Task: estimate the r²SCAN result for Co at the In position in GaInZnO₄ (R3m) (ordered cell, defect charge +1, 1 unpaired spin).
Answer: distance between Co and its 3 nearest O neighbours 1.94 Å, Co–O stretching force constant for the 3 nearest O neighbors 3.8 eV/Å², cobalt–oxygen separation for the 4th to 6th closest neighbouring oxygen atoms 1.96 Å and Co–O stretching force constant for the 4th to 6th nearest O atoms 3.6 eV/Å²

Task: estimate the r²SCAN result for Co at the Hf position in monoclinic HfO₂ (charge state -2, 3 unpaired electrons).
Answer: d(Co–O) for the 7th nearest O atom 2.40 Å and bond-stretching force constant k between Co and its 7th closest O atom -1.2 eV/Å²